Crystal & Symmetry & Functional & Mean electron effective mass [m_e] \\
\hline
Ca$_{3}$GeO$_{5}$ & No. 215 & HSE06 & 0.42 \\
ordered Sc$_{0.5}$In$_{0.5}$N & No. 99 & PBEsol & 0.29 \\
ordered Hg$_{0.5}$Zn$_{0.5}$Se & No. 8 & r2SCAN & 0.04 \\
LiInS2 & P-4m2 & PBEsol & 0.22 \\